First-principles data

formula  case  method  remark  result
polar orthorhombic (Pca21) Hf0.5Zr0.5O2 with Dy on 12.5% of the cation sites and compensating vacancies on 3.12% of the O sites  stress-free, one quasi-random Hf14Zr14Dy4O62 cell, single domain, axis 1 the long one and 3 along the polarization as counted from fluorite  DFT-HSE06  not checked against measurements  31 component of the piezoelectric strain tensor d 1.1 pm/V; 32 component of the piezoelectric strain tensor d -2.9 pm/V; 15 component of the piezoelectric strain tensor d 3.0 pm/V; 24 component of the piezoelectric strain tensor d 8.7 pm/V
amorphous InGaZnO4 with 6.9 OH per nm²  F atom (bonded to Mo; accepting an H bond from O; one of 4 alike) of intact adsorbed MoF6, coverage 0.86 per nm²  r2SCAN ΔSCF on r2SCAN+rVV10 geometries  not checked against measurements; one small patch, and a learned potential made the glass; the surface is metastable, as it has a lower form; at best metastable, as a reacted form is lower; a bond of the surface opens  F 1s binding energy minus that of F bonded to Mo in gaseous MoF6 -3.63 eV; F 1s binding-energy shift excluding final-state relaxation, relative to F bound to Mo in gaseous MoF6 -2.50 eV; final-state contribution to the F 1s core-level shift relative to F bonded to Mo in gas-phase MoF6 -1.13 eV